First-principles data

When the solute element Mg at the (111)-oriented free surface of cubic Cu [Fm-3m, No. 225] (unreconstructed, with the A step (close-packed, with a square microfacet), on the vicinal (557) surface with terraces 12.4 Å wide, one Mg per 7.6 Å of step) is calculated with r2SCAN+rVV10 on rescaled PBEsol geometries (remark: this method missed its lab check), the energy gain on moving from the preferred terrace site to the preferred step site (positive if more stable at the step) is 0.21 eV, the change in step energy per unit length on moving Mg from the terrace to the step is -28 meV/Å, the log₁₀ of the step/terrace Boltzmann population ratio per site at 25 °C (lowest-energy site of each, dilute limit) is 3.6, the log₁₀ of the step/terrace Boltzmann population ratio per site at 200 °C (lowest-energy site of each, dilute limit) is 2.3 and the log₁₀ of the step/terrace Boltzmann population ratio per site at 400 °C (lowest-energy site of each, dilute limit) is 1.6.

We ran LAK on r2SCAN geometries on an O atom (neighbours Ga at 1.93 Å (which has 4 O), Ga at 1.93 Å (4 O), Zn at 1.99 Å (4 O), Zn at 2.16 Å (4 O); 1.76 Å from the defect) at an O vacancy (charge +2; the missing O was bonded to 1 In, 1 Ga and 2 Zn; nearest metals Ga at 2.0 Å, Zn at 2.1 Å, Zn at 2.5 Å, In at 2.7 Å and Ga at 3.5 Å) in amorphous InGaZnO_x (In/Ga/Zn molar ratio 1/3/2) (remark: such values missed their lab check; a learned potential made the glass; includes a lasting rearrangement of the glass) and found that its ¹⁷O quadrupolar coupling constant C_Q is -3.49 MHz and its η (EFG) is 0.80.

We ran PBEsol on rescaled r2SCAN geometries on a freestanding 1.19 nm thick membrane with (111) surface orientation, made of cubic Au [Fm-3m, No. 225] (5 atomic layers, with 6.8 Cl atoms/nm² adsorbed in an ordered layer on the top face, 300 K, current along [10-1]) (remark: not checked against measurements; the adsorbed atoms are so close that they probably repel and overlap) and found that its ballistic conductance normalised to width is 10.8 G₀/nm, its ballistic conductance per unit cross-sectional area is 0.711 ×10¹⁵ S/m², its per-area ballistic conductance ratio (G/A)/(G/A)_bulk is 0.774, its CRTA conductivity divided by the bulk value at identical τ is 0.529 and its ballistic conductance relative to the clean film along the same crystal direction is 0.759.

When a bilayer of GaSe-type Ga2SeTe (Se-Ga-Ga-Te from the bottom) midway between AbbA BccB and AbbA CaaC stacking (sites lettered from the bottom, anions in capitals) is calculated with DFT-LDA (remark: not checked against measurements), the total energy relative to the AbbA BccB-stacked bilayer is 22.31 meV per unit cell, the van der Waals gap (distance between facing atomic planes) is 3.334 angstrom and the electrostatic potential difference (vacuum above minus vacuum below) is 593.2 mV.

We ran r²SCAN on an Y atom occupying a Ti lattice site (Y_Ti) in anatase TiO2 (net spin 2 μB at charge +1 and 1 μB at charge 0) (remark: the same atoms are lower as another defect; the host itself traps this carrier about as well; this method missed its lab check) and found that its ε(+1/0) − E_v is 0.18 eV and its E_c − ε(+1/0) is 2.34 eV.

We ran HSE06 on r2SCAN geometries on a Zn atom (neighbours O at 1.89, 1.96 and 2.05 Å; H at 1.61 Å; nearest metal In at 2.93 Å; 1.61 Å from the defect) at interstitial H (charge -1; as H on metal; nearest metals Zn at 1.6 Å, In at 1.9 Å, In at 3.0 Å, In at 3.4 Å and In at 3.5 Å) in amorphous InGaZnO_x (In/Ga/Zn molar ratio 3/1/1) (remark: such values missed their lab check; a learned potential made the glass; usually not the lowest form at this charge) and found that its ⁶⁷Zn NQCC (C_Q) is -24.9 MHz and its η (EFG) is 0.64.

When the complex formed by a F atom occupying an O lattice site and interstitial H (F_O–H_i) in θ-Al2O3 (charge -1, spin 1/2, on the O site with 3 Al at a mean 1.83 Å, about C1 symmetry, nucleus: Al with 6 O at 1.79 to 2.03 Å, 3.24 Å from the atom with the most spin) is calculated with PBEsol on HSE06 geometries (remark: this charge is never the stable one; the isotropic part lacks core polarization), the a_iso(²⁷Al) is 83.2 MHz and the ²⁷Al anisotropic hyperfine constant b (A∥ = a + 2b) is 2.18 MHz.

We ran rev-vdW-DF2 on a parallel bilayer of GaSe-type InS on SnSe2 in AbC CaaC stacking (sites lettered from the bottom, anions in capitals, strained to a common lattice) (remark: not checked against measurements) and found that its electrostatic potential difference (vacuum above minus vacuum below) is 12.2 mV.

When polar orthorhombic (Pca21) Hf0.25Zr0.75O2 with Gd on 6.25% of the cation sites and compensating vacancies on 1.56% of the O sites (stress-free, one quasi-random Zr23Hf7Gd2O63 cell) is calculated with r2SCAN+rVV10, the Q_Bader(Gd), mean is 2.20 e, the Q_Bader(Zr), mean is 2.69 e, the Q_Bader(Hf), mean is 2.72 e and the Q_Bader(O), mean is -1.35 e.

We ran r2SCAN on HSE06 geometries on the Sb–vacancy pair (Sb_Ge–Vac_Ge) in Ge (at the measured lattice, charge -1, spin 1, about C3v symmetry, nucleus: Ge with 4 Ge at 2.45 to 2.46 Å, 4.24 Å from the atom with the most spin, mean of 3 alike) (remark: the ground state is unsure; probably depends on the cell's size; the isotropic part lacks core polarization) and found that its isotropic ⁷³Ge hyperfine constant is -2.43 MHz and its anisotropic ⁷³Ge hyperfine coupling constant b (A∥ = a + 2b) is -0.71 MHz.

We ran r2SCAN+rVV10 on the reaction Si-CH3 + CH3OH → Si-OCH3 + CH4 of one molecule with one Si-CH3 bond in hydrogenated amorphous SiC with 42 atomic percent hydrogen (simulated as Si40C44H60) (at one 1.89 Å bond picked as typical, with the attacked Si bonded to 4 C, and the leaving C to 3 H and 1 Si at angles of 111°, 111° and 112° to the bond) (remark: not checked against measurements; the glass is a bond-switching model) and found that its encounter complex energy relative to the infinitely separated molecule and glass is 0.46 eV.

When the reactant complex of the gas-phase protolysis ScCp2Cl + N2H4 → Sc(NH2NH)Cp2 + HCl (singlet) is calculated with ωB97M-V//ωB97X-D3(BJ) (remark: not checked against measurements), the relative enthalpy ΔH at 298 K (isolated reactants taken as zero) is -105.5 kJ/mol.

When interstitial Mg (Mg_i) in rock salt PbS (in the growth that favours it most, with chemical potentials relative to the elements of -2.06 eV for Mg) is calculated with r2SCAN+rVV10 with HSE06 band edges + a hydrogenic model with r2SCAN's band mass (remark: a lower state may be missing; not checked against measurements), the defect formation energy ΔH_D,q (q = +1, E_F = E_V) is 1.50 eV and the defect formation energy ΔH_D,q (q = 0, E_F = E_V) is 2.31 eV.

When a surface N atom (bonded to 3 Ti, and to Ti of the adsorbate; level with the adsorbate-free surface's top heavy atom) beside the adsorbed product of the step N-H* + TiI4 → N-TiI3* + HI on (111) face of TiN with NH filling all positions of the missing next nitrogen layer (coverage 1.08 per nm²) is calculated with r2SCAN ΔSCF on r2SCAN+rVV10 geometries (remark: its lab check passed, but had no case like this; an idealized termination; the product may have lower forms), the N 1s core-level binding energy relative to E_F (calibrated against one experimental peak) is 396.14 eV, the binding energy offset of the nitrogen 1s photoemission peak from the substrate's own peak is -1.07 eV, the initial-state component of the N 1s binding energy shift with respect to the substrate line is -1.00 eV and the final-state contribution to the N 1s core-level shift relative to the substrate peak is -0.07 eV.

When an O vacancy near the interface of orthorhombic Hf0.5Zr0.5O2(100) on amorphous SiO2 (5.7 Å into the amorphous SiO2 from interface 1) is calculated with HISS (remark: one site in one model; shallow levels aren't counted; includes a wider rearrangement of the stack), the stable charge state (E_F at VBM of orthorhombic Hf0.5Zr0.5O2) is 2 e and the stable charge state with the Fermi level at the CBM of orthorhombic Hf0.5Zr0.5O2 is 0.00 e.

When an O atom (bonded to 1 In and 2 Ga at 1.83 to 2.19 Å) in amorphous indium-gallium oxide (1:5 In:Ga) (defect-free, quenched sample 5) is calculated with HSE06 on r2SCAN geometries (remark: such values missed their lab check; a learned potential made the glass), the ¹⁷O quadrupolar coupling constant C_Q is 5.56 MHz.